At the r2SCAN + T-matrix and Boltzmann transport level, a P-for-Be substitution (P_Be) in wurtzite beryllium monoxide (direction-averaged, q = +3, n_def = 1e20 cm⁻³, carrier-phonon scattering not included) (remark: this method missed its lab check on dopants that give free carriers) shows a LTC at room temperature with the defect modelled solely by its mass difference ΔM of 221 W/m·K.
According to r²SCAN, In on Si's site in 3C-SiC (F-43m) (charge -1) has an In-C bond length (4 nearest C atoms) of 2.12 Å and a force constant k of the In–C stretch (4 nearest C atoms) of 10.5 eV/Å².
At the PBEsol at r2SCAN's lattice level, the C-H pair (C_O–H_i) in bixbyite diindium trioxide (charge +1, C1 symmetry, local vibrational mode: the 2nd highest of 6, a bend or wag of H across its bond to C) shows a harmonic wavenumber of 1189 cm^-1.
At the HSE06 level, a Sb-for-Al substitution (Sb_Al) in α-aluminum(III) oxide (net spin moment: 1 μB for charge -3, 0 μB for charge -4, metastable defect configuration for charge -4) (remark: one charge is never the lowest (negative U); an unsure charge correction; such barriers missed their lab check, and real ones can be far lower) shows an electron capture barrier Eb (classical, CCD, initial charge state q = -3) of 0.30 eV and a Marcus activation energy for electron capture by the defect in charge state -3 of 0.29 eV.
At the scalar-relativistic CCSD(T) level, the Na + Ni system (two neutral atoms in free space) (lowest state found, E(AB) − E(A) − E(B)) (remark: not checked against measurements) shows an interatomic potential at 0.15 Å of 10419.3 eV, an interatomic potential at 0.2 Å of 5932.5 eV, an interatomic potential at 0.25 Å of 3755.1 eV, an interatomic potential at 0.3 Å of 2512.7 eV, an interatomic potential at 0.35 Å of 1685.0 eV and an interatomic potential at 0.4 Å of 1160.1 eV.
According to r2SCAN-D4/SMD//B3LYP-D4 with 12 explicit outer waters, the aqueous-phase conversion of [SnCl2(OH)2(H2O)2] to [SnCl3(OH)(H2O)2] with uptake of Cl⁻ and H⁺ and release of H2O (remark: not checked against measurements, and ωB97M-V/SMD's mean absolute error on binding constants is 1.8 log units) has a decimal logarithm of the equilibrium constant K at 25 °C of 2.1.
At the ωB97M-V//ωB97X-D3(BJ) level, the reaction OsF5⁺(g) → OsF4(g) + F⁺(g) (remark: not checked against measurements; a ground state's spin is unsure) shows a D(0 K) of 9.24 eV.
At the HSE06 on r2SCAN geometries level, a Ga atom (bonded to 4 O; 3.93 Å from the defect) at an O vacancy holding two H (charge 0; as two H on metals; the missing O was bonded to 1 Ga and 2 Zn; nearest metals Zn at 1.7 Å, Ga at 2.2 Å, Zn at 2.6 Å, Zn at 3.3 Å and Ga at 3.7 Å) in low-density non-crystalline InGaZnO4 (mass density 5.53 g/cm³) (remark: such values missed their lab check; a learned potential made the glass; includes a lasting rearrangement of the glass) shows a NQCC C_Q for Ga-71 of -19.5 MHz.